[PBEsol+D3(BJ)] AgRbS₃, (001) thin film, about 10 Å thick (on the ordered crystal's own axes): CBM depth below vacuum = 3.26 eV